First-principles data

InGaZnO4 (indium gallium zinc oxide) in P2/m, silicon–vacancy defect pair (SiGa–VGa), no cation disorder, lowest-energy defect geometry at each charge by r2SCAN (remark: not checked against measurements) → minimum principal component of the elastic dipole tensor, charge state -2, Fermi level at the valence band maximum (positive for expansion) -5.6 eV, median eigenvalue of Pij for q = -2 and EF = Ev (positive = lattice expansion) 1.5 eV, largest principal value of the elastic dipole tensor in charge state -2 with the Fermi level at the VBM (positive for lattice expansion) 6.3 eV
dissociative electron capture by gaseous AsH(NH2) to form the AsH⁻ anion and neutral NH2 by r2SCAN-D4//ωB97X-D3(BJ) (remark: not checked against measurements) → Eth (thermochemical, 0 K) 1.60 eV
a single Fe adatom on Si(111), with one H on each top Si atom by PBEsol (remark: the same calculation in r2SCAN+rVV10 missed its lab check on barriers; the adatom is metastable, as it's lower once it enters or rearranges the surface; it lies within the top layers, so is no ordinary adatom) → surface migration energy by the hopping mechanism, easiest direction 0.951 eV
methylated amorphous SiO2 (a model of SiOCH), with 2.8 Si-CH3 and 1.4 OH per nm², reaction Ru(tmm)(CO)3 → Ru(tmm)(CO)2* + CO (Ru(tmm)(CO)3 = tricarbonyl(trimethylenemethane)ruthenium) at a full inhibitor layer of HCOOH (bound by HCOOH + OH* → CHO2* + H2O; 1.4 per nm²), less one molecule per cell,, 1.45 nm² cell by HSE06-D3(BJ)//r2SCAN+rVV10 (remark: not checked against measurements; one patch of a glass that a learned potential made; the slab may have a lower form) → reaction energy with the products still adsorbed, referenced to the separated reactants 0.83 eV, ΔE_rxn (separated reactants → separated products) 1.10 eV
HF on clean Cu(111), adsorbed without dissociation, 1.14/nm² by r2SCAN+rVV10 → Bader charge on the adsorbate (net, positive for electron loss) -0.05 e, adsorbate-induced work function change 0.15 eV
NiSi (nickel silicide) in Pnma, randomly distributed N interstitials, defect-to-lattice-site ratio 6.2:100 by r2SCAN on PBEsol geometries (remark: a cell changed shape, which a film might not allow) → electronic density of states at the Fermi energy, N(EF) 0.30 states/(eV atom)
gas-phase reaction HCl + cyclo[OSiH2OSiH2] → HOSiH2OSiH2Cl, second reactant: a molecular model of a siloxane ring of two Si; surface modeled: silica by transition-state theory with Eckart tunneling on ωB97M-V//ωB97X-D3(BJ) (remark: not checked against measurements; part of the path wasn't followed, so the barrier may be higher) → log10 of the high-pressure-limit rate constant (cm³ molecule⁻¹ s⁻¹) at 100 °C -18.2, log10 of the high-pressure-limit rate constant (cm³ molecule⁻¹ s⁻¹) at 200 °C -17.0, log10 of the high-pressure-limit rate constant (cm³ molecule⁻¹ s⁻¹) at 300 °C -16.2, log10 of the high-pressure-limit rate constant (cm³ molecule⁻¹ s⁻¹) at 400 °C -15.6
HfN (hafnium nitride) in Fm-3m, vacancy-assisted manganese migration, Hf-site substitutional–vacancy pair, vacancy also on the Hf site by r2SCAN → QTAIM charge of Mn in the ground-state configuration 1.25 e, local magnetic moment on Mn in the most stable configuration 4.09 Bohr magnetons, ground-state relaxation volume -4.2 Å³, nearest manganese-nitrogen separation in the lowest-energy state 2.21 angstrom
F at the asymmetric 60° grain boundary (-9 3 4)/(-5 -1 20) in C11b MoSi2, lowest arrangement found, 3.32 solute atoms per nm² by RPBE (remark: not checked against measurements; the solute changed the boundary's structure; a lower structure may exist) → mean E_seg per solute atom (vs. most stable site in bulk MoSi2, negative = bound) -4.42 eV
freestanding ZrO2 membrane with (111) faces and 2 cation layers, derived from the monoclinic P21/c polymorph, with 4 adsorbed H2O per face in a 49 Å² surface unit cell by one-shot HSE06 on r2SCAN+rVV10 orbitals and geometries (remark: not checked against measurements; sensitive to the arrangement of H; the k-mesh can miss a band edge) → average bulk-based EA of the two surfaces 1.87 eV
Σ17[1-10](334) symmetric tilt GB in BCC Mo by r2SCAN (remark: not checked against measurements) → interfacial work of separation 4.51 J/m2
CH2C* → CH2* + C* on the Si/Ti-terminated C54-TiSi2(131) surface (a < b < c) by optB88-vdW//rev-vdW-DF2 (remark: not checked against measurements; the surface itself rearranges) → ΔE_rxn (species adsorbed separately) 0.36 eV
polar orthorhombic (Pca21) Hf0.5Zr0.5O2 with Y on 6.25% of the cation sites and compensating vacancies on 1.56% of the O sites, (111) film, -2% biaxial strain, Hf15Zr15Y2O63 SQS cell, single domain, axis 1 = long axis, axis 3 ∥ P (fluorite reference) by r2SCAN (remark: not checked against measurements) → e33 -1.54 C/m², e31 -0.98 C/m², e32 -1.60 C/m², e15 -0.12 C/m², e24 0.74 C/m²
Ti(NH3)I3* → TiI3* + NH3* on N/Ti-terminated TiN(100) by optB88-vdW//rev-vdW-DF2 (remark: this method puts whole depositions too far uphill) → ΔE_rxn (species adsorbed separately) 0.24 eV
second intermediate in the aqueous cleavage of the Si-N bond of Si(NH2)3-NHSiH3 (a cluster model of silicon nitride) by two HF, 3 further explicit waters, etchant at 1 mol/L, its parts already together, associative path; at this point: adduct by ωB97M-V/SMD//B3LYP-D4 → Wiberg bond order between the central Si and the leaving N 0.78, IAO net charge q(Si) of the central atom 1.78 e, IAO charge q(N) of the leaving atom -1.18 e, Wiberg bond index of the newly formed Si–F bond 0.48
beta-Ga2O3 in C2/m, fluorine–vacancy defect pair (FO–VGa), lowest-energy configuration for each charge state by HSE06 (remark: not checked against measurements) → relaxation volume of the defect with charge 0 -0.8 Å³